First-principles data

a-InGaZnO$_4$ surface, OH coverage 6.9 nm⁻², etch step *In + *OH + HI(g) → *In-I + H2O(g) (HI turning OH into H2O, with its I going to In), 1.16 nm² supercell by RPBE//r2SCAN+rVV10 (remark: not checked against measurements; one patch of a glass that a learned potential made; the surface is metastable, as it has a lower form) → energy of adsorption before the reaction step (negative if bound) 0.16 eV, reaction energy from the separated reactants to the separated products -0.90 eV, reaction energy from the separated reactants to the separated products, at the best site found -1.09 eV, energy of the adsorbed products relative to the separated reactants, before desorption -1.04 eV
OH-terminated SiO$_2$(101) (α-cristobalite, single silanols, 4.9 OH nm⁻²), etch step (*O)3Si(NH2) + HCl(g) → (*O)3SiCl + NH3(g) (HCl replacing NH2), cell area 1.63 nm² by RPBE//r2SCAN+rVV10 (remark: not checked against measurements; a lower adsorbed state, with the proton already passed, may exist) → energy change on adsorption of the intact reactant (negative if bound) -0.17 eV